Calculated properties

formula  space group  method  result
C16H14N4O4  P-1  r2SCAN+rVV10  electron DOS mass m_de 11 m₀; conduction band effective density of states N_c at 300 K 9.7e+20 cm^-3; energy separation to the next conduction band 0.00 eV; m_h 18 m₀; effective hole mass for density of states calculations 11 m₀; N_v at 300 K 9.1e+20 cm^-3
Cd2Co3O8  P-1  r2SCAN+U  electron effective mass m_e* at 2° from a 2.9 m₀; electron effective mass at 7° from the normal to the ac plane 9.0 m₀; electron effective mass in a direction tilted 19 degrees from the c axis 11 m₀
tetragonal Mg2RhAu  P4/mmm  r²SCAN  V/N 16 Å3/atom
tetragonal Sr2Ag4SbAs3  P-4m2  r²SCAN  average Bader charge of Sr 1.46 e; average Bader charge of Ag -0.12 e; average Bader charge of Sb -0.10 e; average Bader charge of As -0.78 e
orthorhombic Zr2Co3Ga4  Fmmm  r²SCAN  G-modulus 60.1 GPa; elastic modulus (E) 156 GPa; Poisson ratio (ν) 0.30; crystal density 7.95 g/cm3; bulk modulus under hydrostatic loading 129 GPa; universal anisotropy index A^U 2.9
Sr2(Cl2)(SeO4)2  C2/m  r²SCAN  m_e* along c 1.7 m₀; effective electron mass in the b direction 12 m₀; m_e* (⊥ bc) 19 m₀
tetragonal La2Ag  I4/mcm  r²SCAN  unscreened Drude plasma energy 3.35 eV; unscreened plasma energy (minimum over polarisation directions) 3.08 eV; lowest volume plasmon energy E_p 9.65 eV; quasi-static Q_LSPR (−ε_1/ε_2) at 633 nm 0.82; fraction of incident sunlight absorbed by an opaque specimen 29 %; VLT (10 nm film) 26 %
monoclinic Cu2ScTe3  P21/m  r2SCAN+rVV10  volume-specific absorption cross-section σ_abs/V of a small sphere in H₂O (400–700 nm) 8.2 μm²/μm³; volume-specific absorption cross-section σ_abs/V of a small sphere in H₂O (700–1350 nm) 10 μm²/μm³
La3Y2Ge3  P63/mcm  r²SCAN  electric field gradient V_zz at La -12.8 ×10²¹ V/m²; (V_xx − V_yy)/V_zz at the La site 0.19; magnitude of the La quadrupole coupling constant 63.9 MHz; max. NQR freq. (La) 13.7 MHz; electric field gradient V_zz at Y 0.26 ×10²¹ V/m²; (V_xx − V_yy)/V_zz at the Y site 0.00
triclinic Cu3Co3Te2O16  P1  r2SCAN+U  average atomic basin volume of copper from Bader analysis 7.9 Å³; average atomic basin volume of cobalt from Bader analysis 6.9 Å³; average atomic basin volume of tellurium from Bader analysis 9.0 Å³; average atomic basin volume of oxygen from Bader analysis 12.2 Å³
tetragonal CaNi2SiP  P4/nmm  r²SCAN  electric field gradient V_zz at Ca 1.03 ×10²¹ V/m²; (V_xx − V_yy)/V_zz at the Ca site 0.00; magnitude of the Ca quadrupole coupling constant 1.02 MHz; max. NQR freq. (Ca) 0.218 MHz; electric field gradient V_zz at Si -3.45 ×10²¹ V/m²; (V_xx − V_yy)/V_zz at the Si site 0.00
tetragonal Nb5Ru10ZnB4  P4/m  r²SCAN  formation energy -0.5 eV per atom
monoclinic Tl4WF7  C2/m  r2SCAN+U  average Bader charge of Tl 0.84 e; average Bader charge of W 2.22 e; average Bader charge of F -0.79 e
rhombohedral SrPdCuGa  R3m  r²SCAN  nearest-neighbour bond length d(Pd–Ga) 2.53 angstrom; nearest-neighbour bond length d(Cu–Ga) 2.54 angstrom; nearest-neighbour bond length d(Sr–Cu) 3.01 angstrom
orthorhombic K2Ni3S4  Fddd  r²SCAN  electron DOS mass m_de 4.2 m₀; conduction band effective density of states N_c at 300 K 2.1e+20 cm^-3; energy separation to the next conduction band 0.12 eV; m_h 2.4 m₀; effective hole mass for density of states calculations 5.6 m₀; N_v at 300 K 3.4e+20 cm^-3
VCrAlC  P63mc  r²SCAN  electric field gradient V_zz at V 1.01 ×10²¹ V/m²; (V_xx − V_yy)/V_zz at the V site 0.91; magnitude of the V quadrupole coupling constant 1.27 MHz; max. NQR freq. (V) 0.247 MHz; electric field gradient V_zz at Cr -0.85 ×10²¹ V/m²; (V_xx − V_yy)/V_zz at the Cr site 0.71